zinc-blende InP (No. 216), substitutional gallium on the phosphorus site, most favourable atomic arrangement for each defect charge by DD-r2SCAN (remark: the same atoms are lower as another defect; the spin is unsure) → relaxation volume for q = +1, E_F at the VBM 12.0 Å^3, V_rel (q = +1, E_F = CBM) 26.1 Å^3, strain derivative of the defect formation energy, dE_f/dε, for biaxial tension in the (001) plane, q = +1, E_F at the VBM -49 meV/%, slope of defect formation energy vs. tensile strain, uniaxial stress along [110], charge +1, Fermi level at the valence band edge -24 meV/%